Calculated properties

3R-tantalum disulfide (R3m), ε_biax = -1% in the (0001) plane | MS-PBEl | density of states within about 0.2 eV of the Fermi level: 0.725 states/eV per atom | mean Fermi velocity: 2.789 10⁵ m/s
TaRhSn (F-43m), +3% biaxial strain in the (001) plane | DFT-PBEsol | volume: 20 Å³ per atom
TiAgCu (I4mm), on the lattice of ZrAgCu | PBEsol+DMFT | calculated band gap: 0.0 eV
Li5PS (P4/mmm), -0.8% uniaxial strain along [001] | DFT (r2SCAN) | volume: 14 Å³ per atom